According to HSE06+D3, lanthanum magnesium titanate (P21/c) has a theoretical direct band gap of 5.05 eV.
According to vdW-DF3-opt2, MnWO4 (P2/c) has a theoretical direct band gap of 1.27 eV.
According to r²SCAN+rVV10, perovskite rubidium manganese trifluoride (Pm-3m) has a theoretical direct band gap of 3.74 eV.
At the optB86b-vdW level, chalcostibite CuSbS2 (Pnma) shows a theoretical direct band gap of 0.91 eV. In the lab, CuSbS2 (Pnma) shows a smallest direct gap of 1.6 eV (300 K, optical absorption).